DFT results

ScIn2Ga in P4/mmm | DFT (r2SCAN) | dNN(In–In) 3.06 angstrom | dNN(Sc–Ga) 3.06 angstrom